HSE06 predicts that a complex of oxygen in an interstitial position and silicon on the carbon site (O_i–Si_C) in 4H-carborundum (4H polytype, charge -1, spin 1/2, on the hexagonal site of C, about Cs symmetry, nucleus: C with 4 Si at 1.86 to 1.91 Å, 4.25 Å from the atom with the most spin) (remark: this charge is never the stable one) has a principal ¹³C hyperfine value (smallest in size) of 15.8 MHz, a principal ¹³C hyperfine value (middle in size) of 16.0 MHz, a principal ¹³C hyperfine value (largest in size) of 20.9 MHz and a core-polarization part of the isotropic ¹³C hyperfine coupling of -1.29 MHz.